DFT results

Within derived from the study of a defect (r2SCAN, against HSE06's band edges), and from the study of self-trapping (r2SCAN, with the carrier's self-interaction removed), pyrochlore Sc2Si2O7 (Fd-3m) is found to have an energy cost of replacing a hole with a proton of -0.49 eV.
orthorhombic CsNaTiO3 (Cmcm, #63) was studied in derived from the study of a defect (r2SCAN, against HSE06's band edges), and from the study of self-trapping (r2SCAN, with the carrier's self-interaction removed), where its energy cost of replacing a hole with a proton equals -0.99 eV.